Calculated properties

Within rev-vdW-DF2, the band of the Si-O stretch of OH bonded to Hf and Si (one mode per cell) at the reacting site after the step Hf-O-H* + SiMe3(NMe2) → Hf-O-SiMe3* + HNMe2 (earlier: HfCl4 binds at O-H and loses Cl as HCl, then H2O replaces the grafted group's Cl with OH, releasing HCl (three times)) on Q³ α-cristobalite SiO$_{2}$(101) surface (4.9 SiOH nm⁻²) (1.6 nm² cell) (remark: not checked against measurements; another conformer than in r2SCAN+rVV10; the product may have lower forms) is found to have an infrared intensity per cell for polarization perpendicular to the surface of 51 km/mol.

Within r²SCAN, an O atom (bonded to 2 Ga and 1 Zn; to 2 Ga without the defect; 3.26 Å from the defect) at interstitial H (charge -1; as a hydroxyl; nearest metals Ga at 2.2 Å, Ga at 2.7 Å, Ga at 2.7 Å, Ga at 2.8 Å and In at 3.0 Å) in amorphous In-Ga-Zn-O (In:Ga:Zn = 1:4:1) (remark: such values missed their lab check; a learned potential made the glass; metals trap two of the electrons, and in HSE06 such forms are almost never as stable as charge +1; includes a lasting rearrangement of the glass) is found to have a C_Q(¹⁷O) of 4.99 MHz and an asymmetry parameter of the nuclear quadrupole interaction of 0.54.

the reaction Ni(tmeda)Cl2* → Ni(CH3N(CH2)CH2CH2N(CH3)CH3)Cl2* + H* on Ni/Si-terminated NiSi(111) precovered with 2.6 N(CH3)2 per nm² (1.54 nm² cell, tmeda: tetramethylethylenediamine) was studied in rev-vdW-DF2 (remark: this method missed its lab check on clean surfaces' barriers; the barrier may be too low, as DFT didn't follow the whole path), where its E$_{TS}$ − E(gas-phase reactant) equals 0.35 eV.

Within HSE06-D3(BJ)//r2SCAN+rVV10 with a ωB97M-V cluster correction, the reaction GeCl4(g) → GeCl3* + Cl* (dissociative adsorption) at the two atoms of one dimer (bare Ge and bare Ge) on otherwise H-covered Ge(001)-2×1 (2.56 nm² cell) (remark: not checked against measurements) is found to have a reactant adsorption energy (negative if bound) of -0.60 eV and a product energy referenced to the separated reactants of -2.68 eV.

Within HSE06 ΔSCF, a Ga atom (bonded to 3 N at 1.87 to 1.89 Å; 0.0 Å from the defect's centre; 1.2 Å into the GaN from the interface at the Ga face (0001) of GaN) at a Ga dangling bond (backed by three N) (charge +1; 1.2 Å into the GaN from the interface at the Ga face (0001) of GaN) in a stack of Al$_{2}$SiO$_{5}$/GaN(0001) (remark: atoms' shifts narrowly missed their lab check; one small model of the interface) is found to have a ΔBE(Ga 2p) vs. the interior average of defect-free GaN of 1.57 eV.

Within HSE06, an O vacancy with added H near the interface of amorphous Hf0.5Zr0.5O2 on amorphous SiO2 (0.3 Å into the amorphous Hf0.5Zr0.5O2 from interface 1) (remark: one site in one model; the passivant doesn't stay bonded at the defect) is found to have a net spin moment of the cell at charge +2 of 1 Bohr magnetons, a minimum bond length at the H atom (H–O bond), charge state +2 of 0.969 Å, a q$_{IAO}$(H), charge state +2 of 0.40 e and a largest atomic Hirshfeld spin population, on Hf, charge state +2 of 0.34 Bohr magnetons.

H$_{3}$PO$_{4}$-mediated Sn–O bond scission in the SnO$_{2}$ model cluster Sn(OH)F$_{2}$-OSn(OH)$_{3}$ in water (3 further explicit waters, etchant at 1 mol/L, a path on which the metal first binds the new group) was studied in ωB97M-V/C-PCM//B3LYP-D4 (remark: this method missed its lab check; the change with temperature is unreliable; rough, as its top isn't a saddle; the metal has fewer neighbors than in many solids, so may react far more easily than its film; the metal may hold too few waters; ωB97M-V's barriers on metals are below measured ones; forms with a further bridge, which can be much lower, were left out), where its decadic logarithm of the Eyring–Polanyi rate per bond in s⁻¹ at 80 °C with etchant at 1 mol dm⁻³ equals 5.1 and its decadic logarithm of the Eyring–Polanyi rate per bond in s⁻¹ at 160 °C with etchant at 1 mol dm⁻³ equals 6.5.

Within r²SCAN, Be-substituted GaAlAs$_{2}$ (P-4m2, 6.25% of Ga atoms replaced, dopant density 6.8×10²⁰ cm⁻³) (ordered alloy, periodic array of neutral dopants, at the undoped r2SCAN lattice, no spin-orbit coupling) (remark: not checked against measurements) is found to have a number of valence-band holes per acceptor of 1.

A Cl atom (bonded to 3 Ru of the surface; one of 2 alike) of reacted WCl6 (split into Cl4W (on O and Ru) and 2 × Cl (on Ru)) on Ru(0001) slab with an ordered (2×2) overlayer of O adatoms in threefold hcp positions (¼ monolayer) (coverage 0.99 per nm²) was studied in r2SCAN+rVV10 (remark: other products may be lower), where its distance from Cl to the nearest surface Ru atom equals 2.45 Å, its largest Cl(adsorbate)–Ru(surface) bond distance equals 2.55 Å and its vertical offset Δz from the highest non-H atom of the pre-adsorption surface equals 0.8 Å.

TaC (Fm$\bar{3}$m, no. 225) (in tension along [111], other stresses relaxed) was studied in RPBE (remark: the same calculation in r2SCAN missed its lab check; in r2SCAN an instability sets in before the peak), where its ideal tensile strength σ$_{ideal}$ at the first Cauchy stress maximum equals 79.5 GPa.

ZnEt2 adsorbed on GaN(0001), with three Cl for every four top Ga atoms (coverage 0.95 per nm², intact) was studied in r2SCAN+rVV10 (remark: the slab has an unscreened polarization field), where its surface preparation energy (distortion to the adsorption geometry) equals 0.01 eV, its deformation energy of the adsorbate equals 0.01 eV, its adsorbate-surface interaction energy E$_{int}$ at the adsorbed geometry equals -0.48 eV and its nonlocal dispersion contribution to the adsorption energy equals -0.33 eV.

Selenium at the antimony position (SeSb) in AlGaSb$_{2}$ (P$\bar{4}$m2, no. 115) (an ordered alloy, in the growth that favours it most, with chemical potentials relative to the elements of -1.61 eV for Se and -0.41 eV for Sb) was studied in r2SCAN+rVV10 with HSE06 band edges (remark: not checked against measurements), where its formation energy (charge +1, Fermi level at VBM) equals 0.19 eV, its formation energy (charge -1, Fermi level at VBM) equals 2.69 eV and its formation energy with the Fermi level at midgap equals 0.73 eV.

Within harmonic transition-state theory on rev-vdW-DF2, the reaction SiH3CH3* → SiH2CH3* + H* on Si-terminated CoSi2(111) precovered with 2.7 Me-amd per nm² (1.49 nm² cell, Me-amd: N,N'-dimethylacetamidinate) (remark: this method missed its lab check on clean surfaces' barriers; the layer has a lower arrangement that the search missed; counts from the reactant's rearranged layer; the top may be too high, as its layer is in a higher form than the reactant's) is found to have a decadic logarithm of the reactive sticking coefficient at 300 °C in the absence of blocking by the layer of -7.9.

Within r²SCAN, an O atom (bonded to 3 In and 1 Zn; 2.44 Å from the defect) at interstitial H (charge +1; as a hydroxyl; nearest metals In at 2.4 Å, Zn at 2.5 Å, Zn at 2.6 Å, In at 2.6 Å and In at 2.6 Å) in amorphous In-Ga-Zn-O (In:Ga:Zn = 3:1:1) (remark: not checked against measurements; a learned potential made the glass; without the cell's charged background, about 0.2 eV higher per unit of positive charge; with the core hole its sign may differ) is found to have an O 1s binding energy shift without final-state effects, relative to the O average in the defect-free film of -0.05 eV and an O 1s binding energy shift without final-state effects, relative to the same atom in the absence of the defect of 0.06 eV.

Within r2SCAN on HSE06 geometries, rhenium at the aluminum position (ReAl) in alpha-Al$_{2}$O$_{3}$ (charge +1, spin 3/2, about C3 symmetry, nucleus: O with 4 Al at 1.82 to 1.98 Å, 3.85 Å from the atom with the most spin, mean of 3 alike) (remark: in a test radical the isotropic part was over 25% off the all-electron value) is found to have a ¹⁷O isotropic hyperfine coupling constant of -1.25 MHz and an A$_{dip}$(¹⁷O) (A∥ = A$_{iso}$ + 2A_dip) of -0.34 MHz.

a freestanding anatase (I41/amd) TiO$_{2}$ (101) slab with 6 cation layers (2×1 cell, bare, doped with 2 N for O and 1 O vacancy per 39 Å² cell, dopants in the outermost cation layer) was studied in PBEsol on r2SCAN+rVV10 geometries (remark: not checked against measurements), where its energy of solution of nitrogen from NH$_{3}$, releasing H$_{2}$O equals 2.318 eV per N and its ΔE$_{vac}$(doped) − ΔE$_{vac}$(undoped) with ΔE$_{vac}$ taken as dopant-side face minus far face equals -0.76 eV.